near-interface H interstitial in Si4O5N2/Si(001), 1.9 Å deep in the amorphous Si4O5N2 measured from interface #2, number of bonds: 1 to N for charge +1 e, 1 to Si for charge -1 e by HSE06 (remark: one site in one model; its depth differs with its charge) => net spin magnetic moment in charge state -1 0.00 Bohr magnetons, d(H–Si), shortest bond of the H atom, q = -1 1.62 angstrom, q_IAO(H), charge state -1 -0.25 e
a-SiOₓ with x = 1.5 and one extra Zn atom, defect charge 0, ensemble average over cells by r²SCAN (remark: the glass is a bond-switching model) => M_tot at the migration IS 0 Bohr magnetons, minimum Zn–neighbour separation at the beginning of the migration path 2.96 angstrom, E_strain of the glass (initial state of migration) 0.04 eV
Y_Hf in free-standing monolayer 1T-HfS2 by HSE06 (remark: a carrier spreads over the cell; such sites, shapes and spins missed their lab check) => net magnetic moment from spin at q = 0 1 Bohr magnetons, separation between the Y atom and its closest neighbour, S, for q = 0 2.70 angstrom, q_Bader(Y), charge state 0 2.00 e
Fe_Pt in free-standing monolayer 1T-PtSe2 by HSE06 (remark: such sites, shapes and spins missed their lab check) => net magnetic moment from spin at q = +1 3 Bohr magnetons, separation between the Fe atom and its closest neighbour, Se, for q = +1 2.48 angstrom, q_Bader(Fe), charge state +1 1.03 e, separation between the Fe atom and its closest neighbour, Se, for q = 0 2.48 angstrom, q_Bader(Fe), charge state 0 0.93 e, net magnetic moment from spin at q = -1 5 Bohr magnetons
Cl on S's site beside a vacancy of S across the layer in free-standing monolayer 2H-MoS2 by HSE06 (remark: such sites, shapes and spins missed their lab check) => net magnetic moment from spin at q = +1 0.0 Bohr magnetons, separation between the Cl atom and its closest neighbour, Mo, for q = +1 2.41 angstrom, q_Bader(Cl), charge state +1 -0.51 e, net magnetic moment from spin at q = 0 1 Bohr magnetons, separation between the Cl atom and its closest neighbour, Mo, for q = 0 2.41 angstrom, q_Bader(Cl), charge state 0 -0.54 e
O_S in free-standing monolayer 1T-PtS2 by HSE06 (remark: such sites, shapes and spins missed their lab check) => net magnetic moment from spin at q = +1 1 Bohr magnetons, separation between the O atom and its closest neighbour, Pt, for q = +1 2.12 angstrom, q_Bader(O), charge state +1 -0.71 e, net magnetic moment from spin at q = 0 0.0 Bohr magnetons, separation between the O atom and its closest neighbour, Pt, for q = 0 2.13 angstrom, q_Bader(O), charge state 0 -0.89 e
an O vacancy near the interface of amorphous SiO2 on amorphous InGaZnO4, 5.3 Å into the amorphous InGaZnO4 from interface 2, at a site bonded to 2 In + 2 Zn by HSE06 (remark: one site in one model) => net spin magnetic moment in charge state +2 0.00 Bohr magnetons, shortest Zn–In separation across the vacancy, charge state +2 3.61 angstrom
interstitial hydrogen close to the interface of m-HfO2(001) with amorphous SiO2, 4.7 Å from interface 1 on the monoclinic HfO2 side, bound to 1 O in charge state +1 and 3 Hf in charge state -1 by HSE06 (remark: one site in one model; the H stays a proton, with its electrons on the stack's own atoms) => net spin magnetic moment in charge state 0 1 Bohr magnetons, d(H–O), shortest bond of the H atom, q = 0 0.965 angstrom, q_IAO(H), charge state 0 0.37 e, highest Hirshfeld atomic spin density, on Hf, q = 0 0.32 Bohr magnetons
an O vacancy with added S near the interface of amorphous Al2O3 on amorphous InGa3Zn2O8, 0.7 Å into the amorphous Al2O3 from interface 1 by HSE06 (remark: one site in one model) => net spin magnetic moment in charge state 0 0.00 Bohr magnetons, d(S–Al), shortest bond of the S atom, q = 0 2.26 angstrom, q_IAO(S), charge state 0 -0.35 e
Zr on W's site beside O on Se's site in free-standing monolayer 2H-WSe2 by HSE06 (remark: the spin is unsure; such sites, shapes and spins missed their lab check) => net magnetic moment from spin at q = +1 1 Bohr magnetons
N dangling bond (backed by three Ga) with added H near the interface of Al2O3 on Al0.25Ga0.75N(0001), 1.2 Å from the Al2O3/N-face Al0.25Ga0.75N(000-1) interface (interface 2), on the Al0.25Ga0.75N side by HSE06 (remark: one site in one model) => net spin magnetic moment in charge state 0 0.00 Bohr magnetons
O vacancy in the vicinity of the a-InGaZn4O7/a-HfO2 interface, site in the amorphous HfO2 film, 5.5 Å off interface 2, CN = 4 (Hf) by HSE06 (remark: one site in one model) => net spin magnetic moment in charge state 0 0.00 Bohr magnetons, d(Hf–Hf), shortest across the vacancy in the 0 charge state 3.20 angstrom
SiO2/4H-SiC(11-20) interface with one nearby C atom replaced by Si, 0.3 Å into the 4H-SiC from interface 2, at a site bonded to 1 O + 3 Si by HSE06 (remark: one site in one model) => net spin magnetic moment in charge state -2 0.00 Bohr magnetons, d_min of the Si atom (bond to Si, q = -2) 2.182 angstrom, q_IAO(Si), charge state -2 -0.25 e
complex of Mo-site vanadium and a neighboring hydrogen adatom in freestanding single-layer 2H-MoSe2 by HSE06 (remark: the same atoms are lower as another defect; such sites, shapes and spins missed their lab check) => net magnetic moment from spin at q = +1 1 Bohr magnetons, separation between the V atom and its closest neighbour, Se, for q = +1 2.44 angstrom, q_Bader(V), charge state +1 1.29 e, separation between the H atom and its closest neighbour, Se, for q = +1 1.48 angstrom, elevation of the hydrogen atom above the sheet's outer plane of atoms with charge +1 1.29 angstrom, q_Bader(H), charge state +1 -0.01 e
an O vacancy with added H near the interface of La-doped HfO2/SiO2 on Si(001), 0.2 Å into the amorphous HfO2 from interface 2, the first interface of SiO2 with HfO2 by HSE06 (remark: one site in one model; the passivant doesn't stay bonded at the defect; its depth differs with its charge) => net spin magnetic moment in charge state +3 0.00 Bohr magnetons, d(H–O), shortest bond of the H atom, q = +3 1.005 angstrom, q_IAO(H), charge state +3 0.36 e
N vacancy near the pseudomorphic Al0.5Ga0.5N/GaN(0001) interface, in Al0.5Ga0.5N, 1.0 Å from interface 1 (GaN (0001), Ga face, against Al0.5Ga0.5N), 1 Al + 3 Ga neighbours by HSE06 (remark: one site in one model) => net spin magnetic moment in charge state +2 1 Bohr magnetons, d(Ga–Ga), shortest across the vacancy in the +2 charge state 3.51 angstrom, highest Hirshfeld atomic spin density, on Ga, q = +2 0.15 Bohr magnetons